FeNbB (space group P-62m) by r²SCAN → net magnetic moment μ 0.1 μB per atom
V3LaO9 (space group C2221) by HSEsol → net magnetic moment μ 0.0 μB per atom
MgKBr3 (space group P63/mmc) by r²SCAN+rVV10 → net magnetic moment μ 0.0 μB per atom
Cu2TlSe2S (space group Cmc21) by r²SCAN → net magnetic moment μ 0.0 μB per atom
MoNb (space group Pm-3m) by r²SCAN → net magnetic moment μ 0.0 μB per atom
HgLi2GeSe2S2 (space group C2) by r²SCAN → net magnetic moment μ 0.0 μB per atom
BaBi2O6 (space group P-31m) by r²SCAN → net magnetic moment μ 0.0 μB per atom
Nb13Ti3 (space group Amm2) by r²SCAN → net magnetic moment μ 0.0 μB per atom
Sn2CuAs3 (space group Cc) by r²SCAN → net magnetic moment μ 0.0 μB per atom
Cd4TeSe2S (space group I-42m) by r²SCAN+rVV10 → net magnetic moment μ 0.0 μB per atom
Cd2Ge2As3P (space group C2) by HSE → net magnetic moment μ 0.0 μB per atom
Cs3CO3F (space group R-3c) by r²SCAN+rVV10 → net magnetic moment μ 0.0 μB per atom
double perovskite TaLa2NaO6 by r²SCAN → net magnetic moment μ 0.0 μB per atom
Er6MnBi2 (space group P-62m) by r²SCAN (remark: 4f moments left out) → net magnetic moment μ 0.1 μB per atom
NaMo2P4O14 (space group P1) by r²SCAN+U (remark: the magnetic order is undecided) → net magnetic moment μ 0.2 μB per atom
Rh2ZrGa (space group I4/mmm) by r²SCAN → net magnetic moment μ 0.0 μB per atom
ordered Sb2Se2.625S0.375 (space group P-1) by r²SCAN+rVV10 → net magnetic moment μ 0.0 μB per atom
B20 chromium monosilicide by r²SCAN (remark: the magnetic order is undecided) → net magnetic moment μ 0.3 μB per atom
MnNi3Mg3O8 (space group R-3m) by HSE → net magnetic moment μ 0.2 μB per atom
Ni7Mg2 (space group C2/m) by r²SCAN → net magnetic moment μ 0.3 μB per atom
Ca2Si2AsP3 (space group Cmm2) by r²SCAN → net magnetic moment μ 0.0 μB per atom
ZnFe4 (space group Fmmm) by r²SCAN (remark: the magnetic order is undecided) → net magnetic moment μ 2.1 μB per atom
Ni2CaSiP (space group P4/nmm) by r²SCAN → net magnetic moment μ 0.0 μB per atom
L12 Ni3Mn (space group Pm-3m) by r²SCAN → net magnetic moment μ 1.4 μB per atom [observed: saturation moment per atom = 1.02 μB (Cu3Au type (L1_2))]